Calculated properties

- cubic gallium phosphide, (Zn_{Ga} + O_{P}) complex, charge -1, spin 1/2, about Cs symmetry, nucleus: Ga with 3 P at 2.38 to 2.39 Å, with the most spin: r2SCAN on HSE06 geometries (remark: this charge is never the stable one) net spin on the atom (in its Voronoi cell) 0.373 electrons
- zinc blende silicon carbide, Mg_{Si}, 3C polytype, charge 0, spin 1, about C3v symmetry, nucleus: Si with 4 C at 1.86 to 1.89 Å, 1.86 Å from the atom with the most spin, mean of 6 alike: PBEsol on HSE06 geometries net spin on the atom (in its Voronoi cell) 0.010 electrons
- β-silicon nitride (P6₃/m, hexagonal), Ag_{Si}, charge 0, spin 3/2, about Cs symmetry, nucleus: Si with 4 N at 1.67 to 1.75 Å, 3.61 Å from the atom with the most spin, mean of 2 alike: PBEsol on HSE06 geometries net spin on the atom (in its Voronoi cell) 0.013 electrons
- carbon (Fd-3m, cubic), (Cᵢ + Ge_{C}) complex, charge -1, spin 1/2, about Cs symmetry, nucleus: C with 4 C at 1.44 to 1.58 Å, 2.22 Å from the atom with the most spin, mean of 2 alike: r2SCAN on HSE06 geometries net spin on the atom (in its Voronoi cell) 0.042 electrons